Computed values

cubic Pt (space group #225), rhenium on the platinum sublattice at the γ_us configuration for (111) slip by 1/6[11-2]
functional: DFT (r2SCAN)
remark: not checked against measurements; the reference site may not be converged
E_seg at the site nearest the fault plane, negative for binding: -0.012 eV
segregation energy at the lowest-energy site near the fault (negative = bound): -0.040 eV
change in fault energy per 1% of sites, estimated for a dilute random solid solution: -3.6 mJ/m²

one silver atom incorporated on the nickel sublattice of NiAl at 1.4 Å below the aluminum-terminated (100) face
functional: RPBE on rescaled rev-vdW-DF2 geometries
remark: the same calculation in rev-vdW-DF2 missed its lab check on pure metals; metastable, as a structure with a displaced host atom lies lower; reference state: run without spin, though it may be magnetic
impurity segregation energy, E(this site) − E(same site type 4.3 Å deep): -0.16 eV

Sb in place of one Si atom 2.1 Å below the Sc-terminated ScSi(010) surface, axes c < a < b
functional: RPBE on rescaled rev-vdW-DF2 geometries
remark: the same calculation in rev-vdW-DF2 missed its lab check on pure metals; reference state: run without spin, though it may be magnetic
impurity segregation energy, E(this site) − E(same site type 5.4 Å deep): -0.06 eV

hexagonal Os (space group #194), Ge replacing Os at the I_2 fault, (0001) plane,
functional: PBEsol on r2SCAN geometries
remark: not checked against measurements; the reference site may not be converged
E_seg at the site nearest the fault plane, negative for binding: -0.622 eV

hexagonal Ti (space group #194), germanium on the titanium sublattice at the γ_us configuration for (10-10) slip by 1/3[-12-10]
functional: RPBE on r2SCAN geometries
remark: not checked against measurements
E_seg at the site nearest the fault plane, negative for binding: 0.377 eV
segregation energy at the lowest-energy site near the fault (negative = bound): -0.224 eV

TiN(100) surface with one top-plane N atom replaced by Cu, Cu relaxes off the site
functional: r2SCAN+rVV10 on rescaled rev-vdW-DF2 geometries
remark: the same calculation in rev-vdW-DF2 missed its lab check on pure metals; reference state: run without spin, though it may be magnetic
impurity segregation energy, E(this site) − E(same site type 4.3 Å deep): -2.67 eV

hexagonal Re (space group #194), hydrogen interstitial at the I_2 intrinsic stacking fault on the (0001) plane
functional: RPBE on r2SCAN geometries
remark: not checked against measurements
defect–fault interaction energy at the energetically preferred fault site, negative if attractive: 0.117 eV
segregation energy at the lowest-energy site near the fault (negative = bound): 0.061 eV

AlSb (space group F-43m), interstitial Na at the intrinsic stacking fault on (111), charge +1
functional: r2SCAN (VASP)
remark: not checked against measurements; uncertain by about 0.005 eV from the potential step across the fault
minimum segregation energy over sites in the planar fault, for the side of the polar fault on which the defect has the lower energy, negative if bound to the fault: -0.306 eV

hexagonal Hf (space group #194), Ir replacing Hf at the I_2 fault, (0001) plane,
functional: PBEsol on r2SCAN geometries
remark: not checked against measurements; a lower structure may be missing
E_seg at the site nearest the fault plane, negative for binding: -0.072 eV
segregation energy at the lowest-energy site near the fault (negative = bound): -0.196 eV

δ-Ni2Si(100) slab with one atom of its terminating Ni plane replaced by H, axes b < a < c, H sits at the side of the vacancy, whose formation is included
functional: BEEF-vdW on rescaled rev-vdW-DF2 geometries
remark: the same calculation in rev-vdW-DF2 missed its lab check on pure metals
impurity segregation energy, E(this site) − E(same site type 4.4 Å deep): -1.54 eV

SiC (space group P63mc), interstitial H at the stacking fault (4,1) on (0001), 4H polytype, Zhdanov numbers counted towards the Si face, charge +1
functional: PBEsol on rescaled r2SCAN geometries (VASP)
remark: not checked against measurements; uncertain by about 0.005 eV from the potential step across the fault
segregation energy at the lowest site near the fault centre, negative if bound, from the lower-energy side of the polar fault: 0.015 eV

cubic AlN (space group #216), Ca_Al at the (111) intrinsic stacking fault, charge -1
functional: r2SCAN (VASP)
remark: not checked against measurements; uncertain by about 0.02 eV from the potential step across the fault
dopant segregation energy at the site closest to the fault plane, taken from the side of the polar fault with the lower dopant energy, negative values meaning segregation is favored: 0.184 eV
minimum segregation energy over sites near the planar fault, for the side of the polar fault on which the defect has the lower energy, negative if bound to the fault: -0.085 eV

cubic ZnS (space group #216), Ga_Zn at the (111) intrinsic stacking fault, charge +1
functional: DFT (r2SCAN)
remark: not checked against measurements
dopant segregation energy at the site closest to the fault plane, taken from the side of the polar fault with the lower dopant energy, negative values meaning segregation is favored: 0.007 eV
minimum segregation energy over sites near the planar fault, for the side of the polar fault on which the defect has the lower energy, negative if bound to the fault: -0.005 eV